{"formula": "KLi6VO6 (potassium lithium vanadium oxide)", "sg": "R-3m, rhombohedral", "xc": "PBE+U", "unit cell dimension a [Å]": 8.131, "c [Å]": 7.114}
{"formula": "Al4GaAs4Sb", "sg": "R3m, rhombohedral", "case": "biaxially strained by -1.6% in the (0001) plane", "xc": "DFT-PBE", "unit cell dimension a [Å]": 4.063, "c [Å]": 50.99, "crystallographic density Dx [g cm⁻³]": 4.098, "nearest-neighbor distance averaged over all atoms [Å]": 2.493, "shortest center-to-vertex distance in the Sb coordination polyhedron [Å]": 2.586, "longest Sb–X distance (X = first-shell neighbor) [Å]": 2.677}